Simulation summary

RPBE ΔSCF on r2SCAN+rVV10 geometries gives a C atom (in C2H5; bonded to 3 H and C) of reacted ZnEt2 (split into C2H5Zn (on Ir) and C2H5 (on Ir)) on Ir(111) slab with a p(2×2) array of O adatoms in threefold fcc positions (¼ monolayer) (adsorbed at an areal density of 0.98/nm²) (remark: not checked against measurements; other products may be lower) a C 1s binding energy shift relative to C bonded to 3 H and C in gas-phase diethylzinc, after adding the work function of the adsorbate-free surface of -1.43 eV.